With GGA-PBEsol, we obtain for intermetallic SrCd (space group Pm-3m) a near-Fermi-level density of states (DOS, window half-width ≈ 0.2 eV) of 0.682 states/eV per atom and a mean Fermi velocity ⟨v_F⟩ of 5.799 10⁵ m/s.

Calculations on a (0001) slab of intermetallic CrSn2 (slab thickness of about 7 Å) with GGA-PBEsol yield a near-Fermi-level density of states (DOS, window half-width ≈ 0.2 eV) of 0.745 states/eV per atom and a largest atomic spin magnetic moment of 3.087 μ_B.

Calculations on a nanosheet of copper tin oxide (CuSnO2) (space group P4mm) (1-layer slab) with PBEsol+D3 (remark: doubtful) yield a near-Fermi-level density of states (DOS, window half-width ≈ 0.2 eV) of 0.249 states/eV per atom.

With GGA-PBE, we obtain for the (100) surface of epsilon-Ag3Sn (space group Pmmn) (12.2 Å film) a near-Fermi-level density of states (DOS, window half-width ≈ 0.2 eV) of 0.281 states/eV per atom.

With GGA-PBEsol, we obtain for intermetallic LaY (space group P63/mmc) a near-Fermi-level density of states (DOS, window half-width ≈ 0.2 eV) of 1.398 states/eV per atom and a mean Fermi velocity ⟨v_F⟩ of 2.840 10⁵ m/s.

With GGA-PBE, we obtain for the (110) surface of HfCoSi (space group F-43m) (6.1 Å film) a near-Fermi-level density of states (DOS, window half-width ≈ 0.2 eV) of 0.927 states/eV per atom and a largest atomic spin magnetic moment of 0.001 μ_B.

Calculations on the (100) surface of LiNiO2 (space group C2/m) (7.1 Å film) with GGA-PBEsol yield a near-Fermi-level density of states (DOS, window half-width ≈ 0.2 eV) of 0.473 states/eV per atom, a spin polarization near E_F of -76.46 % and a largest atomic spin magnetic moment of 0.651 μ_B.

Calculations on Re2Ni4GaAl (space group C2/m) with GGA-PBEsol yield a near-Fermi-level density of states (DOS, window half-width ≈ 0.2 eV) of 1.148 states/eV per atom.

Calculations on intermetallic MgIn (space group P4/mmm) with GGA-PBE yield a near-Fermi-level density of states (DOS, window half-width ≈ 0.2 eV) of 0.414 states/eV per atom and a mean Fermi velocity ⟨v_F⟩ of 12.65 10⁵ m/s.

Calculations on the (010) surface of Fe3CoPtNi (space group Amm2) (5.6 Å film) with GGA-PBE yield a near-Fermi-level density of states (DOS, window half-width ≈ 0.2 eV) of 1.111 states/eV per atom, a spin polarization near E_F of -69.82 % and a largest atomic spin magnetic moment of 3.040 μ_B.

Calculations on rocksalt titanium nitride(001) (thickness t = 12.6 Å) with RPBE yield a near-Fermi-level density of states (DOS, window half-width ≈ 0.2 eV) of 0.357 states/eV per atom.

Calculations on intermetallic BeNi3Al2 (space group Cmmm) with GGA-PBE yield a near-Fermi-level density of states (DOS, window half-width ≈ 0.2 eV) of 0.486 states/eV per atom.

Calculations on a (11-20) slab of antimony (thickness ≈ 11 Å, Ge substituted for the outermost Sb) with GGA-PBE (remark: doubtful) yield a near-Fermi-level density of states (DOS, window half-width ≈ 0.2 eV) of 0.324 states/eV per atom.

Calculations on T′-lanthanum cuprate with r²SCAN (remark: doubtful) yield a near-Fermi-level density of states (DOS, window half-width ≈ 0.2 eV) of 0.104 states/eV per atom.

Calculations on intermetallic Pt2Ga3 (space group P-3m1) with GGA-PBE yield a near-Fermi-level density of states (DOS, window half-width ≈ 0.2 eV) of 0.228 states/eV per atom.

Calculations on the (100) surface plane of tungsten molybdenum silicide (WMoSi4) (space group C2/m) (thickness t = 15.8 Å) with WC yield a near-Fermi-level density of states (DOS, window half-width ≈ 0.2 eV) of 0.318 states/eV per atom.

Calculations on the (100) surface plane of titanium gallium antimonide (TiGaSb) (space group Fdd2) (thickness t = 6.6 Å) with GGA-PBEsol yield a near-Fermi-level density of states (DOS, window half-width ≈ 0.2 eV) of 0.909 states/eV per atom.

Calculations on body-centered tetragonal indium with GGA-PBE yield a near-Fermi-level density of states (DOS, window half-width ≈ 0.2 eV) of 0.464 states/eV per atom and a mean Fermi velocity ⟨v_F⟩ of 14.34 10⁵ m/s.

Calculations on TaTiSi2 (space group Cmmm) with GGA-PBEsol yield a near-Fermi-level density of states (DOS, window half-width ≈ 0.2 eV) of 0.559 states/eV per atom and a mean Fermi velocity ⟨v_F⟩ of 4.610 10⁵ m/s.

With r²SCAN, we obtain for HfSiTe (space group P4/nmm) a near-Fermi-level density of states (DOS, window half-width ≈ 0.2 eV) of 0.229 states/eV per atom.

With GGA-PBEsol, we obtain for ε-tantalum nitride(10-10) (space group P-62m) (thickness t = 7.5 Å) a near-Fermi-level density of states (DOS, window half-width ≈ 0.2 eV) of 0.375 states/eV per atom.

With GGA-PBE, we obtain for α-tungsten monoboride(110) (space group I41/amd) (thickness t = 4.4 Å) a near-Fermi-level density of states (DOS, window half-width ≈ 0.2 eV) of 0.403 states/eV per atom.

Calculations on a (001) slab of intermetallic VPt2 (slab thickness of about 13 Å) with vdW-DF yield a near-Fermi-level density of states (DOS, window half-width ≈ 0.2 eV) of 1.168 states/eV per atom.

Calculations on a (11-20) slab of vanadium tantalum carbide (VTaC2) (around 9 Å thick, {110} surface in the parent cubic setting, substitutional Hf on the outermost V sites) with GGA-PBE yield a near-Fermi-level density of states (DOS, window half-width ≈ 0.2 eV) of 0.481 states/eV per atom.